Computed values

In the lab, GaN (P63mc) shows a static permittivity of 9 (wurtzite). Within r²SCANh, wurtzite gallium(III) nitride in No. 186 is found to have a static relative permittivity of 9.6. In experiments on CaTe2O5 (phase not stated), the static permittivity is 19.3 (ceramic, at 10 GHz). CaTe2O5 in P21/c was studied in DFT-r2SCAN, where its static relative permittivity equals 12.6. Within PBE0, barium zinc fluoride in No. 36 is found to have a static relative permittivity of 13.0. As measured, Bi2ZnB2O7 (Pba2) has a static permittivity of 36.8 (orthorhombic, single crystal, 298 K, component eps11, constant stress). bismuth zinc oxyborate in No. 32 was studied in HSE06+D3, where its static relative permittivity equals 18.9.